DFT results

Task: estimate the r2SCAN result for Ca$_{2}$ZnAl$_{7}$ [P$\bar{4}$m2, No. 115].
Answer: ε″ (interband, 3 eV) 21 and ε″ (interband, 5 eV) 4.0